Simulation summary

formula & space group & case & functional & remark & result \\
\hline
ordered Ba$_{0.5}$Ca$_{0.5}$Te$_2$ & P4/nbm & (100) slab, film thickness 13.8 Å & r2SCAN+D3(BJ)-ATM & - & ionization energy 4.70 eV \\
Zr$_2$HfSiO$_8$ & I$\bar{4}$ & - & N12 & - & hole effective mass (harmonic mean over directions) 2.261 m_e; Γ-point frequency of the computational cell's topmost phonon branch 846.5 cm^-1; mixing energy relative to ZrHfO$_4$ and ZrSiO$_4$ in the I41/a structure -3.880 meV per atom \\
Rh2CuNiAl2 & Fmm2 & - & N12 & doubtful: it relaxed to a cell whose proportions differ from the given one's by over 8% & DOS within ~0.4 eV of E$_F$ 0.626 states/eV per atom; mixing energy relative to RhCuAl and RhNiAl in the Fmmm structure 4.950 meV per atom \\
InAu$_2$Sb & P4/mmm & - & rev-vdW-DF2 & - & calculated E$_g$ 0.00 eV \\